First-principles data

formula	system	functional	remark	result
pristine amorphous Al2O3	etch step HCl(g) → Cl (on 1 Al) + H (on 1 O) (HCl splitting its H-Cl bond, starting over Al and O), 1.11 nm² slab model	r2SCAN+rVV10	not checked against measurements; one patch of a glass that a learned potential made	pre-reaction adsorption energy (negative = favorable) -0.60 eV; reaction energy ΔEr (product relative to isolated reactants) -2.40 eV
a shorted capacitor of tetragonal (P4mm) KNbO3 (001) between SrO-ended SrIrO3(001) electrodes	17 cation planes thick, ending in NbO2, cubic perovskite SrIrO3 strained to fit the film, abrupt single-domain model, planes counted from the interface that the polarization points away from	r2SCAN+rVV10	not checked against measurements	mean Bader charge per cation in cation plane 7 2.86 e; mean Bader charge per cation in cation plane 8 0.83 e; mean Bader charge per cation in cation plane 9 2.86 e; mean Bader charge per cation in cation plane 10 0.83 e; mean Bader charge per cation in cation plane 11 2.86 e; mean Bader charge per cation in cation plane 12 0.83 e
HF on α-quartz SiO2(0001) with 9.7 geminal silanols per nm²	intact molecule, surface coverage 0.70 nm^-2	CCSD(T)-corrected RPA+rSE//r2SCAN+rVV10	not checked against measurements	adsorption energy E_ads (negative = exothermic) -0.46 eV
co-substituted orthorhombic HfO2 (space group Pbcn, No. 60) with 12.5% Ta occupancy of the cation sites and 6.25% N occupancy of the anion sites	stress-free, Hf28Ta4O60N4 SQS supercell, one configuration	r2SCAN+rVV10	not checked against measurements	shortest edge length of the pseudo-cubic unit cell 4.885 Å; bpc (apc ≤ bpc ≤ cpc) 5.185 Å; max(apc, bpc, cpc) 5.712 Å
reaction Zr(N(CH3)2)4* → Zr(CH3NCH2)(N(CH3)2)3* + H* on Si-terminated ZrSi2(021) (axes c < a < b)	-	r2SCAN+rVV10//rev-vdW-DF2	the same calculation in rev-vdW-DF2 missed its lab check	activation barrier relative to the adsorbed reactant 0.95 eV; transition-state level on the energy profile, with the gas-phase reactant as zero -1.62 eV
lithium- and tantalum-codoped wurtzite GaN, with 8.33% and 8.33% of cation sites occupied, respectively	stress-free, Ga40Li4Ta4N48 SQS supercell, one configuration	r2SCAN+rVV10	-	effective number of nearest neighbors of N 3.9; average length of bonds to N 1.951 Å
planar fault in NiAl (CsCl prototype, starting configuration 1/2[1 -1 1](2 3 1) APB, resulting shift ≈ [0.35 -0.38 0.46])	-	LAK + Landauer transport	the same calculation in r2SCAN missed its lab check on pure metals' clean boundaries; it slid to another displacement vector as it relaxed	specific resistance 0.255 fΩ m²; mean electron reflectivity 21.0 %; areal Landauer conductance 0.8223 ×10¹⁵ S/m²
TS1 for Si–O cleavage by HCl in the SiO2 cluster model Si(OH)3-OSiH3 in aqueous solution	3 further explicit waters, etchant at 1 mol/L, its parts already together, associative path; at this point: Si-Cl forms and 2 H transfers	B3LYP-D4/C-PCM	-	Si–O_LG distance (LG: leaving group) 1.831 Å; absolute value of the imaginary frequency 312 cm^-1; forming Si–Cl bond distance 2.323 Å; ∠(forming bond, bond to LG) 179 °